Computed values

anhydrous magnesium sulfate [I-4, #82]
functional: HSE06
theoretical band gap Eg: 7.38 eV

Cs2ThF6 [Fm-3m, #225]
functional: HSE06
theoretical band gap Eg: 8.06 eV